First-principles data

With r2SCAN+rVV10, we obtain for the reaction O-H* + V(NMe2)4 → O-V(NMe2)3* + HNMe2 (first ligand exchange) on hydroxylated α-Al₂O₃(0001) with 15.3 bridging OH/nm² (A = 1.37 nm² per surface cell) a new V-O bond length in the product of 1.83 Å.